- As$_2$Ga$_3$Sb (Imm2): DFT-PBE (remark: doubtful: it includes the strain energy of another functional's geometry) energy of formation -0.26 eV/atom
- O1-nickel dioxide: DFT (LDA) energy of formation -0.95 eV/atom
- MoO$_6$W (Amm2): r2SCAN+rVV10 (remark: doubtful: it includes the strain energy of another functional's geometry) energy of formation -2.16 eV/atom
- GaInSe$_2$ (P-3m1): PET-MAD-S 1.6+D3(BJ) (machine-learned potential) energy of formation -0.65 eV/atom